Computed values

Within HSE06 hybrid DFT, Zn_Al (site 1 of 2) in rhombohedral Al₄C₆Hf₂Zr (R3̄m) (site fraction 1/16) is found to have a density of electronic states g(E) within roughly 0.4 eV on either side of the Fermi level of 0.114 states/eV per atom.
F_O (3-fold site) in orthorhombic Cu₂O₃Sr (Cmmm) (site fraction 1/18) was studied in HSE12s, where its density of electronic states g(E) within roughly 0.4 eV on either side of the Fermi level equals 0.240 states/eV per atom.
Within r2SCAN meta-GGA, Ir substituting for Ni in hcp Ni (P63/mmc) (1 in 36) is found to have a density of electronic states g(E) within roughly 0.4 eV on either side of the Fermi level of 1.371 states/eV per atom, an electron spin polarization in an energy window around EF of -76.53 % and a largest local magnetic moment (spin contribution) of 0.815 μ_B.
Within r2SCAN meta-GGA, monoclinic N₅OZr₆ (C2/m) is found to have a density of electronic states g(E) within roughly 0.4 eV on either side of the Fermi level of 0.345 states/eV per atom.
Within r2SCAN+rVV10, Fe6B2Si (Immm) is found to have a density of electronic states g(E) within roughly 0.4 eV on either side of the Fermi level of 0.591 states/eV per atom, an electron spin polarization in an energy window around EF of -35.74 % and a largest local magnetic moment (spin contribution) of 2.562 μ_B.
Within DFT-LDA, La_Ba (site 1 of 2) in six-layer hexagonal barium ruthenate (site fraction 1/6) is found to have a density of electronic states g(E) within roughly 0.4 eV on either side of the Fermi level of 0.643 states/eV per atom.
rhombohedral Ba₂GaGePt₆ (R3̄m) was studied in HISS, where its density of electronic states g(E) within roughly 0.4 eV on either side of the Fermi level equals 0.313 states/eV per atom.
Hf_Mo in trigonal molybdenum phosphide (P3m1) (site fraction 1/18) was studied in HSE06 hybrid DFT, where its density of electronic states g(E) within roughly 0.4 eV on either side of the Fermi level equals 0.346 states/eV per atom.
Neutral Ta_As (next to 1 As, 1 Mo, 2 Ta and 1 W) in monoclinic As₆MoTaW₂ (Cm) (30-atom supercell) was studied in HSE06 hybrid DFT, where its density of electronic states g(E) within roughly 0.4 eV on either side of the Fermi level equals 0.288 states/eV per atom.
Within r2SCAN+SOC, Ba2Ag3InAl4 (P-4m2) is found to have a density of electronic states g(E) within roughly 0.4 eV on either side of the Fermi level of 0.524 states/eV per atom.
Ag substituting for In in Sr2AuIn6 (P-3m1) (1 in 36) was studied in r2SCAN meta-GGA, where its density of electronic states g(E) within roughly 0.4 eV on either side of the Fermi level equals 0.481 states/eV per atom.
Neutral Va_Ti (site 1 of 2) in orthorhombic OTi₃Zn (Cmcm) (30-atom supercell) was studied in r2SCAN+D3(BJ), where its density of electronic states g(E) within roughly 0.4 eV on either side of the Fermi level equals 0.665 states/eV per atom.
Within mBEEF, Pd_Ir in cubic Ir₂ZnZr (Fm3̄m) (site fraction 1/16) is found to have a density of electronic states g(E) within roughly 0.4 eV on either side of the Fermi level of 0.305 states/eV per atom.
Within HSE06 hybrid DFT, Ni_Ir (next to 12 Ir) in hexagonal IrRu (P6̄m2) (25% Ni-doped) is found to have a density of electronic states g(E) within roughly 0.4 eV on either side of the Fermi level of 0.685 states/eV per atom.
Within r2SCAN meta-GGA, neutral Va_Sc (3-fold site) in rhombohedral S₂Sc₄Se (R3̄m) (28-atom supercell) is found to have a density of electronic states g(E) within roughly 0.4 eV on either side of the Fermi level of 0.624 states/eV per atom.
Neutral Va_Al (site 1 of 4) in trigonal Al₈CaSr₃ (P3m1) (36-atom supercell) was studied in r2SCAN meta-GGA, where its density of electronic states g(E) within roughly 0.4 eV on either side of the Fermi level equals 0.454 states/eV per atom.
Mg substituting for Al (site 3 of 3) in MoAl5 (P6322) (1 in 40) was studied in r2SCAN+D3(BJ)-ATM, where its density of electronic states g(E) within roughly 0.4 eV on either side of the Fermi level equals 0.186 states/eV per atom.
Within r2SCAN meta-GGA, Zn substituting for Ge (next to 1 Ge, 2 Ir and 1 Rh) in Ca2IrRhGe4 (Amm2) (1 in 16) is found to have a density of electronic states g(E) within roughly 0.4 eV on either side of the Fermi level of 0.384 states/eV per atom.
Within DFT (PBEsol), Co_Mo in Cr3Si-type AlMo₃ (4.17% Co-doped) is found to have a density of electronic states g(E) within roughly 0.4 eV on either side of the Fermi level of 0.536 states/eV per atom.
Within r2SCAN+SOC, Cd_Zn in trigonal AuIrRhZn₃Zr₃ (P3) (site fraction 1/9) is found to have a density of electronic states g(E) within roughly 0.4 eV on either side of the Fermi level of 0.575 states/eV per atom.
O_C (next to 3 Ti and 3 V) in monoclinic C₂N₂Ti₅V₃ (Cm) (site fraction 1/4) was studied in r2SCAN+D3(BJ), where its density of electronic states g(E) within roughly 0.4 eV on either side of the Fermi level equals 0.601 states/eV per atom.
orthorhombic Mo₉Nb₂Ta (Immm) was studied in r2SCAN+SOC, where its density of electronic states g(E) within roughly 0.4 eV on either side of the Fermi level equals 0.491 states/eV per atom.
Within MGGAC, neutral Va_Si in tetragonal Al₃SiSr (I4mm) (45-atom supercell) is found to have a density of electronic states g(E) within roughly 0.4 eV on either side of the Fermi level of 0.287 states/eV per atom.
MgSc3In2 (P-3m1) was studied in DFT-LDA, where its density of electronic states g(E) within roughly 0.4 eV on either side of the Fermi level equals 0.765 states/eV per atom.